## niobium molybdenum sulfide (Nb3MoS8) (Pm, No. 6)
isotropic Eliashberg theory in r2SCAN results
Tc (isotropic Migdal–Eliashberg): 16.6 K

## SrAlGeF (P4/nmm, No. 129), (1 0 2) surface plane
DFT-r2SCAN results
E_surf: 0.61 J/m^2